r2SCAN molecular dynamics run on clean (100) surface of Si₀.₅Ge₀.₅ with a p(2×2) arrangement of buckled dimers, one impact of a neutral 25 eV Ar atom, incident along the normal, aimed at a point 0.1 Å from the highest Si atom, on a line that passes 0.10 Å from Si 0.9 Å below the top and 1.97 Å from Ge 3.1 Å below the top, slab at 0 K, depths below the host's highest atom, negative above it (remark: one trajectory, not a mean) finished: projectile kinetic energy Ek at time 46.7 fs = 1.32 eV, projectile kinetic energy Ek at time 70 fs = 1.53 eV, projectile kinetic energy Ek at time 113.6 fs = 1.95 eV, projectile kinetic energy Ek at time 155.6 fs = 1.98 eV, projectile kinetic energy Ek at time 197.6 fs = 2.29 eV, projectile kinetic energy Ek at time 233.6 fs = 2.36 eV